First-principles data

Calculations on the barium magnesium antimonide Ba2MgSb2 (Cmc2_1) with GGA-PBEsol yield a compression modulus of 32 GPa.